Task: estimate the rev-vdW-DF2//r2SCAN+rVV10 result for the reaction OH* + CF3COOH → O2CCF3* + H2O (surface group's replacement) on amorphous SiO2 with 4.1 OH per nm² (1.45 nm² cell) (remark: not checked against measurements; one patch of a glass that a learned potential made).
Answer: surface reaction barrier from the adsorbed reactant, E$_{act}$ 1.09 eV, E$_{TS}$ relative to separated reactants 0.17 eV and reverse barrier from the adsorbed products 0.59 eV

Task: estimate the r2SCAN+rVV10 result for the reaction [C2H3O2]* + Hf(NEtMe)4 → NEtMe* + [C2H3O2]Hf(NEtMe)3* (Hf(NEtMe)4 = tetrakis(ethylmethylamido)hafnium) at a full inhibitor layer of acetic acid (bound by AcOH + OH* → C2H3O2* + H2O; 6.7 per nm²), less one molecule per cell, on amorphous HfO$_{2}$ with 6.7 OH/nm² (1.19 nm² periodic slab model) (remark: not checked against measurements; an unconfirmed saddle; crowded by its periodic images; one patch of a glass that a learned potential made).
Answer: E$_{TS}$ − E$_{IS}$, with the adsorbed state as initial state (IS) 1.85 eV

Q: What does rev-vdW-DF2 on r2SCAN+rVV10 geometries give for the reaction P=O + H2O → P(OH)-OH of one molecule with one P=O bond in PSG with a 1:8 P:Si atomic ratio (modeled as Si$_{32}$P$_{4}$O$_{74}$) (bond with the minimum transition-state energy among those sampled) (remark: barely checked against measurements; the glass is a bond-switching model; probably about 0.2 eV too low, to judge by coupled cluster on molecules)?
A: The barrier height from the molecule's lowest-energy configuration adjacent to the bond is 1.12 eV.

Q: What does RPBE//r2SCAN+rVV10 give for the reaction InCH3(g) + H* → InH(CH3)* (insertion in a surface bond) at a surface P atom on H:GaP(001)-2×2 (1 H atom per dimer, A$_{cell}$ = 1.18 nm²) (remark: not checked against measurements)?
A: The surface reaction barrier from the adsorbed reactant, E$_{act}$ is 0.30 eV, the E$_{TS}$ relative to separated reactants is 0.45 eV, the activation energy of the reverse reaction is 0.95 eV and the overall energy barrier (largest rise from any state to a later one) is 0.45 eV.

Q: What does RPBE//r2SCAN+rVV10 give for the reaction H2O(g) → OH* + H* (dissociative adsorption) at two bonded surface atoms (bare Si and bare Si) on otherwise hydrogen-terminated Si(110) surface (1.25 nm² simulation cell) (remark: r2SCAN+rVV10 missed its lab check on barriers)?
A: The surface reaction barrier from the adsorbed reactant, E$_{act}$ is 0.53 eV, the E$_{TS}$ relative to separated reactants is 0.11 eV and the activation energy of the reverse reaction is 2.36 eV.

Task: estimate the HSE06-D3(BJ)//r2SCAN+rVV10 result for the reaction GeH2(g) + Cl* → GeH2Cl* (insertion in a surface bond) at a surface Ge atom on Cl/Ge(111) (1.25 nm² simulation cell) (remark: not checked against measurements; other bonds change too; the saddle may be that of another motion).
Answer: surface reaction barrier from the adsorbed reactant, E$_{act}$ 0.37 eV, E$_{TS}$ relative to separated reactants -0.60 eV and activation energy of the reverse reaction 1.79 eV

Q: What does HSE06-D3(BJ)//r2SCAN+rVV10 give for the reaction C2H2(g) → C2H2* (addition to dangling bonds; one C atom bonds to each site) at neighbouring atoms of two dimers in one row (bare Ge and bare Ge) on 2×1 reconstruction of the clean Si(001) surface (2.36 nm² simulation cell) (remark: r2SCAN+rVV10 missed its lab check on barriers; a state with two lone dangling bonds may have a lower, spin-polarized form)?
A: The surface reaction barrier from the adsorbed reactant, E$_{act}$ is 0.35 eV, the E$_{TS}$ relative to separated reactants is -0.28 eV and the activation energy of the reverse reaction is 1.73 eV.

Q: What does r2SCAN on r2SCAN+rVV10 geometries give for the reaction Si-O + HCl → Si-Cl + H-O of one molecule with one Si-O bond in organosilicate glass (SiCOH) with two methyl groups to three Si (modelled as Si27C18O45H54) (at the bond with the lowest transition state found) (remark: barely checked against measurements; the glass is a bond-switching model; probably about 0.2 eV too low, to judge by coupled cluster on molecules)?
A: The barrier height from the molecule's lowest-energy configuration adjacent to the bond is 0.97 eV.

Q: What does optB88-vdW//r2SCAN+rVV10 give for the reaction APTES → Si(OEt)2(C3H8N)* + OEt* (APTES = (3-aminopropyl)triethoxysilane) on pristine (100) surface of TiN (1.16 nm² periodic slab model) (remark: r2SCAN+rVV10 missed its lab check on barriers; crowded by its periodic images)?
A: The E$_{TS}$ − E$_{IS}$, with the adsorbed state as initial state (IS) is 0.74 eV and the E$_{TS}$ relative to the separated reactants is -2.06 eV.

Q: What does HSE06-D3(BJ)//r2SCAN+rVV10 give for the reaction Ru(cymene)(chd) → Ru(cymene)* + chd (with one of the surface's OH pulled off it and onto the Ru in the product's settled form; Ru(cymene)(chd) = (1,3-cyclohexadiene)(p-cymene)ruthenium) on model native oxide of Cu: Cu$_{2}$O(100), bridging OH coverage 5.6 per nm² (1.43 nm² periodic slab model) (remark: r2SCAN+rVV10 missed its lab check on barriers; a higher saddle may lie on the way; a lower path may exist; crowded by its periodic images; the saddle may be that of another motion)?
A: The E$_{TS}$ − E$_{IS}$, with the adsorbed state as initial state (IS) is 2.64 eV.

Task: estimate the RPBE//r2SCAN+rVV10 result for the reaction MoCl4* → MoCl3* + Cl* (further dissociation; following MoCl5 → MoCl4* + Cl*; the grafted Mo is bonded to one Ru of the surface) on clean Ru(0001) (1.01 nm² simulation cell) (remark: not checked against measurements).
Answer: E$_{a}$ 0.20 eV

Task: estimate the r2SCAN+rVV10 result for the reaction O-H* + Mo(cht)(CO)3 → O-Mo(CO)3(cht·H)* (Mo(cht)(CO)3 = tricarbonyl(cycloheptatriene)molybdenum) on amorphous TiO2 with 4.1 OH per nm² (1.46 nm² cell) (remark: this method missed its lab check on barriers; one patch of a glass that a learned potential made).
Answer: E$_{TS}$ − E$_{IS}$, with the adsorbed state as initial state (IS) 0.73 eV and E$_{TS}$ relative to the separated reactants -0.37 eV

Q: What does r2SCAN+rVV10 give for the reaction Al-O + H2O → Al-OH + H-O of one molecule with one Al-O bond in vitreous Al$_{2}$O$_{3}$ (one typical bond, r = 1.95 Å, θ(Al–O–Al) = 98°/121° to it, nearest neighbors of attacked Al: 5 O, of leaving O: 3 Al) (remark: barely checked against measurements; a learned potential made the glass; other bonds change too; probably about 0.2 eV too low, to judge by coupled cluster on molecules; the search is unsure in glasses with a metal; includes the molecule's move from another atom, where it may react more easily)?
A: The barrier height from the molecule's lowest-energy configuration adjacent to the bond is 2.27 eV.

Q: What does r2SCAN+rVV10 give for the reaction SiH3CH3(g) → SiH2CH3* + H* (dissociative adsorption; SiH2CH3 goes to the Ge atom and H to the Si atom) at the two atoms of one dimer (bare Si and bare Ge) on clean Si$_{0.75}$Ge$_{0.25}$(001)-(2×1) strained to Si (−1.0%) (2.36 nm² simulation cell) (remark: this method missed its lab check on barriers; one random arrangement of the alloy)?
A: The surface reaction barrier from the adsorbed reactant, E$_{act}$ is 0.47 eV, the E$_{TS}$ relative to separated reactants is -0.18 eV, the activation energy of the reverse reaction is 1.81 eV and the overall energy barrier (largest rise from any state to a later one) is 0.47 eV.

Q: What does rev-vdW-DF2//r2SCAN+rVV10 give for the reaction SiH3CH3(g) → SiH2CH3* + H* (dissociative adsorption) at the two atoms of one dimer (bare Si and bare Si) on clean Si(001)-2×1, with one C atom in the nearest like top site that isn't bonded to the site (2.36 nm² cell) (remark: r2SCAN+rVV10 missed its lab check on barriers)?
A: The surface reaction barrier from the adsorbed reactant, E$_{act}$ is 0.29 eV, the E$_{TS}$ relative to separated reactants is -0.21 eV and the activation energy of the reverse reaction is 1.93 eV.

Task: estimate the rev-vdW-DF2//r2SCAN+rVV10 result for the ligand transfer F* + Al(CH3)3 → CH3* + AlF(CH3)2, which hands CH3 to a top Hf atom (originally bonded to 6 F) on amorphous HfF4 (1.39 nm² cell) (remark: r2SCAN+rVV10 missed its lab check on barriers; a higher saddle may lie on the way; a lower path may exist; one site of one small amorphous model).
Answer: forward activation barrier starting from the adsorbed reactant 0.03 eV, transition state energy with respect to the separated reactants -1.16 eV, reverse barrier from the adsorbed products 0.18 eV and overall barrier including desorption (largest rise from any state to a later one) 1.49 eV

Task: estimate the r2SCAN+rVV10 result for the reaction Mo(C6H6)2 → C12H11Mo* + H* (by C-H scission) on clean Pt(111) (1.07 nm² periodic slab model) (remark: this method missed its lab check on barriers; crowded by its periodic images; its electronic state is in doubt; the adsorbed molecule has a nearly broken bond).
Answer: E$_{TS}$ − E$_{IS}$, with the adsorbed state as initial state (IS) 1.38 eV

Task: estimate the HSE06-D3(BJ)//r2SCAN+rVV10 result for the reaction O-H* + SiMe3(NMe2) → O-SiMe3* + HNMe2 (SiMe3(NMe2) = (dimethylamino)trimethylsilane) on a-MoO$_{3}$ with 4.1 OH/nm² (Mo native oxide model) (1.46 nm² periodic slab model) (remark: r2SCAN+rVV10 missed its lab check on barriers; a lower, reacted state exists; an electron probably moves on adsorption; from a constrained structure, not a true saddle; one patch of a glass that a learned potential made; the adsorbed molecule is an ion).
Answer: E$_{TS}$ − E$_{IS}$, with the adsorbed state as initial state (IS) 0.32 eV

Task: estimate the rev-vdW-DF2//r2SCAN+rVV10 result for the reaction HfCl4 → HfCl3* + Cl* on pristine Si–Co–Si trilayer-terminated CoSi$_{2}$(111) (1.10 nm² periodic slab model) (remark: r2SCAN+rVV10 missed its lab check on barriers; a higher saddle may lie on the way; an unconfirmed saddle).
Answer: E$_{TS}$ − E$_{IS}$, with the adsorbed state as initial state (IS) -0.01 eV and E$_{TS}$ relative to the separated reactants -0.80 eV

Task: estimate the RPBE//r2SCAN+rVV10 result for the reaction 2 CH3SO3* → C2H6SO3* + SO3* at a full inhibitor layer of methanesulfonic acid (bound by MeSO3H → CH3SO3* + ½ H2; 5.4 per nm²) on bare Cu(111) (1.48 nm² cell) (remark: r2SCAN+rVV10 missed its lab check on layers' densities and losses).
Answer: E$_{a}$ 2.01 eV

Q: What does r2SCAN+rVV10 give for the reaction Mg (adatom) + In (top layer) → Mg (top layer) + In (adatom) (an adatom's exchange into the top layer) on bare InN(11$\bar{2}$0) surface (1.40 nm² simulation cell) (remark: not checked against measurements)?
A: The E$_{a}$ is 0.44 eV and the activation energy of the reverse reaction is 1.61 eV.

Q: What does ωB97M-V//r2SCAN+rVV10 give for the reaction O-H* + O-GaMe2* → (O)2GaMe* + CH4 (later ligand exchange; following O-H* + GaMe3 → O-GaMe2* + CH4; the grafted Ga is bonded to one O and one OH of the surface) on hydroxyl-terminated β-Ga$_{2}$O$_{3}$(010), 5.8 terminal OH and 5.8 bridging OH per nm² (1.37 nm² simulation cell) (remark: r2SCAN+rVV10 missed its lab check on barriers)?
A: The E$_{a}$ is 0.95 eV and the reverse barrier from the adsorbed products is 1.42 eV.

Task: estimate the ωB97M-V//r2SCAN+rVV10 result for the ligand transfer F* + HI → I* + HF, which hands I to a top Zn atom (originally bonded to 4 F and 1 O) on fluorinated wz-ZnO(10$\bar{1}$0), 11.9 F nm⁻² (in-plane supercell area: 1.34 nm2) (remark: r2SCAN+rVV10 missed its lab check on barriers; the surface is metastable, as it has a lower form).
Answer: forward activation barrier starting from the adsorbed reactant 0.19 eV, transition state energy with respect to the separated reactants -0.17 eV, reverse barrier from the adsorbed products 0.82 eV and overall barrier including desorption (largest rise from any state to a later one) 0.20 eV

Task: estimate the ωB97M-V//r2SCAN+rVV10 result for the reaction C3H4F3S* → C3H3F3 + S* + H* at a full inhibitor layer of CF3C2H4SH (bound by CF3C2H4SH + NH2* → C3H4SF3* + NH3; 3.4 per nm²) on amorphous Si3N4 with 4.3 NH2 and 4.3 NH per nm² (1.16 nm² cell) (remark: r2SCAN+rVV10 missed its lab check on layers' densities and losses; its edge-sharing tetrahedra may be unusually reactive; one patch of a glass that a learned potential made; the slab has a lower form).
Answer: E$_{a}$ 2.35 eV, reaction energy to the adsorbed products 1.12 eV, reaction energy to the separated products 1.63 eV and energy required to desorb the gaseous product 0.51 eV

Task: estimate the r2SCAN+rVV10 result for the reaction SiH4(g) + H* → SiH3* + H2(g) (exchange with a surface group; the molecule's H atom bonds to the surface group's H atom, and the rest of the molecule stays on the surface) at a surface N adatom on H-passivated AlN(0001) (2×2) surface with N adatoms (1.00 nm² simulation cell) (remark: not checked against measurements).
Answer: surface reaction barrier from the adsorbed reactant, E$_{act}$ 2.66 eV, E$_{TS}$ relative to separated reactants 2.41 eV and overall energy barrier including desorption (largest rise from any state to a later one) 2.66 eV

Q: What does HSE06-D3(BJ)//r2SCAN+rVV10 give for the ligand transfer F* + BCl3 → Cl* + BFCl2, which hands Cl to a top Zr atom (originally bonded to 5 F and 3 O; already with 2 Cl in place of as many F) on fluorinated monoclinic ZrO2(-111), with 18.0 F per nm² (1.33 nm² cell) (remark: r2SCAN+rVV10 missed its lab check on barriers; a surface atom is also pulled from its site; the starting surface has a lower form; the surface is metastable, as it has a lower form)?
A: The forward activation barrier starting from the adsorbed reactant is 0.91 eV, the transition state energy with respect to the separated reactants is 0.33 eV, the reverse barrier from the adsorbed products is 0.69 eV and the overall barrier including desorption (largest rise from any state to a later one) is 0.91 eV.

Task: estimate the rev-vdW-DF2//r2SCAN+rVV10 result for the ligand transfer F* + AlCl(CH3)2 → Cl* + AlF(CH3)2, which hands Cl to a top Ga atom (originally bonded to 5 F) on GaF$_{3}$(01$\bar{1}$2), fivefold site (in-plane supercell area: 2.01 nm2) (remark: r2SCAN+rVV10 missed its lab check on barriers; no saddle was found; the ligand ends on another atom).
Answer: forward activation barrier starting from the adsorbed reactant 1.52 eV